Calculated properties

Formula & Space group & Method & Calculated band gap [eV] \\
\hline
α-BeCl2 & Ibam & HSE06+D3 & 7.88 \\
monoclinic Sn$_2$In$_3$Co$_2$Zr$_4$ & P2/m & r2SCAN & 0.00 \\
tetragonal ordered Ge$_{0.5}$Si$_{0.5}$O$_2$ & I$\bar{4}$ & r2SCAN & 5.49 \\
monoclinic MgCu$_2$SiTeSe$_3$ & Cm & an optimally tuned hybrid with spin-orbit coupling & 1.96 \\
Mg2C3 & C2/m & TASK & 2.19 \\
SrSiF6 & R-3m & an optimally tuned hybrid with spin-orbit coupling & 13.73 \\
CsPO2F2 & Pnma & HSE06 & 7.26 \\
monoclinic ZrPbO$_4$ & P2/c & HSE06 & 3.31 \\
orthorhombic InAsO$_3$ & Pnma & DD-r²SCANH with spin-orbit coupling & 4.16 \\
Ba2HfS4 & I4/mmm & G0W0 with spin-orbit coupling & 2.08 \\
orthorhombic RbF·H$_2$O & Pnma & HSE06 & 7.32 \\
Y4O4S3 & Amm2 & HSE06 & 3.13 \\